GGA-PBEsol run on tetragonal calcium iodide (space group P42/mnm) (remark: without LO-TO splitting) finished: highest-frequency Γ mode without LO–TO splitting = 190 cm^-1
revM06 run on hexagonal K2SeS (space group P63mc), (0001) biaxial strain, ε_∥ = +4.5%, ε_⊥ = 0 finished: calculated smallest direct gap = 3.830 eV
LAK run on Si2GeAl (space group Cm) finished: N(E) within ~0.2 eV of E_F = 0.257 states/eV per atom, mean Fermi speed = 9.668 10⁵ m/s
GGA-PBEsol run on rhombohedral LaNiCuGa (space group R3m) finished: N(E) within ~0.2 eV of E_F = 0.695 states/eV per atom, mean Fermi speed = 4.026 10⁵ m/s
PET-MAD-S 1.6 (machine-learned potential) run on trigonal Na2KAt3 (space group P-3m1) finished: elastic tensor component C44 = 8.30 GPa, ν_VRH = 0.309, aggregate compressional wave velocity V_P = 1.948 km/s, polycrystalline shear wave velocity = 1.024 km/s, Debye temperature from elastic constants = 98.44 K
r2SCAN meta-GGA run on rhombohedral LiMgH3 (space group R3c) finished: lattice parameter a = 4.937 Å, cell length c = 13.30 Å, ρ_calc = 1.216 g/cc, avg. NN distance r_NN = 1.918 Å, Mg–neighbour distance averaged over the 6 closest atoms = 1.954 Å
r2SCAN meta-GGA run on Ga5NP4 (space group I-4), on the lattice of Al5NP4 finished: calculated smallest direct gap = 1.914 eV
r2SCAN meta-GGA run on τ-manganese aluminum (space group P4/mmm), [100] axis strained uniaxially by +0.5% finished: net spin moment = 1.35 μB per atom